SOGGA gives AlAgZr [P6̄m2] (-1.5% uniaxial strain along [0001]) (remark: without LO-TO splitting) a maximum zone-center phonon frequency (no LO-TO splitting) of 314 cm⁻¹.
r2SCAN meta-GGA predicts that PbSnAu₂Cu₂O₄ [C2] has a hole effective mass mh* harmonically averaged over directions of 0.957 mₑ, an arithmetic mean of the Voigt and Reuss shear moduli of 19.15 GPa, a VRH-averaged elastic modulus E of 52.27 GPa, a Poisson's ratio (Hill) of 0.364 and a longitudinal acoustic velocity (polycrystalline average) of 3.074 km s⁻¹.
DFT (PBEsol) predicts that B₅N₃As₂ [Imm2] (on the lattice of B5N3P2) has a reflectivity at 589 nm of 22.85 %, a 589 nm extinction coefficient of 0.220, a refractive index n (λ = 193 nm) of 3.267 and a 193 nm extinction coefficient of 1.819.
HSE06 hybrid DFT gives TaZrC [P3m1] (on the lattice of HfZrC) (remark: without LO-TO splitting) a maximum zone-center phonon frequency (no LO-TO splitting) of 561 cm⁻¹.
r2SCAN meta-GGA predicts that Cs2KAl3Bi3H3 [R3] has an average electron effective mass of 0.08 mₑ.
DFT-LDA predicts that GaSnInF₆ [P3] has a hole effective mass mh* harmonically averaged over directions of 2.019 mₑ.
HSE06+D3(BJ) gives SnGaSe₃ [P3̄1m] (+1.5% biaxial strain in the (0001) plane, other dimensions held) a computed VBM–CBM gap of 0.4 eV.
r2SCAN meta-GGA gives Ni₂InSi₂ [I4/mmm] a mean density of states in a window of roughly ±0.2 eV centred on EF of 0.457 states/eV per atom, an unscreened plasma energy averaged over polarisation directions of 6.476 eV, an ωp (basal plane) of 6.516 eV, an intraband plasma energy for polarisation parallel to the c axis of 6.395 eV, a bulk resistivity × MFP, directional mean of 8.702 10⁻¹⁶ Ω m² and a basal-plane ρλ of 8.495 10⁻¹⁶ Ω m².